Calculated properties

Bi2LaSn2 in Cmcm was studied in r2SCAN+rVV10, where its energy of formation equals -0.4 eV per atom.
Within r2SCAN+U, MgTiMo(PO4)3 in R3c is found to have an energy of formation of -2.7 eV per atom.
Within r2SCAN+rVV10, AuI6InNa2 in R3 is found to have an energy of formation of -0.8 eV per atom.
Within DFT (r2SCAN), As2Hf3P2Zr in P3m1 is found to have an energy of formation of -1.4 eV per atom.
ScSe4U in P2/m was studied in r2SCAN+rVV10, where its energy of formation equals -1.6 eV per atom.
Within r2SCAN+rVV10, AcInSe3 in C2/m is found to have an energy of formation of -1.5 eV per atom.
B2CaCuPt6 in P6/mmm was studied in DFT (r2SCAN), where its energy of formation equals -0.5 eV per atom.
Within DFT (r2SCAN), MgPd7Se2 in I4/mmm is found to have an energy of formation of -0.3 eV per atom.
Within DFT (r2SCAN), CaCe2N5P in I4/mcm is found to have an energy of formation of -1.4 eV per atom.
Ba3O12Re2SrYb2 in Cm was studied in DFT (r2SCAN), where its energy of formation equals -2.8 eV per atom.
Cu3S3Sr in P63/m was studied in DFT (r2SCAN), where its energy of formation equals -0.8 eV per atom.
CdF2·2H2O in C2/m was studied in r2SCAN+rVV10, where its energy of formation equals -1.5 eV per atom.